Simulation summary

We ran ωB97X-D3(BJ) on gaseous AlMe(OH2)⁺ (doublet, cation of: aqua(methyl)aluminium) and found that its net atomic charge of aluminum in the Hirshfeld scheme is 0.66 e, its Hirshfeld partial charge on the methyl (Me) ligand is -0.03 e, its Hirshfeld charge on the aqua ligand is 0.38 e, its Hirshfeld ρ_s(Al) is 0.77, its Hirshfeld spin population on the methyl ligand is 0.17 and its Hirshfeld spin population on the aqua ligand is 0.05.
We ran ωB97X-D3(BJ) on gaseous AlHF2 (name: difluorohydridoaluminium) and found that its net atomic charge of aluminum in the Hirshfeld scheme is 0.72 e, its net atomic charge of hydrogen in the Hirshfeld scheme is -0.13 e and its Hirshfeld partial charge on each fluorine atom is -0.30 e.